We ran anisotropic Eliashberg theory in r2SCAN on hexagonal Ga2La [#191] and found that its superconducting temperature by anisotropic Eliashberg theory in r2SCAN is 2.6 K.
We ran anisotropic Eliashberg theory in r2SCAN on D022 Ni3V and found that its superconducting temperature by anisotropic Eliashberg theory in r2SCAN is 0.0 K.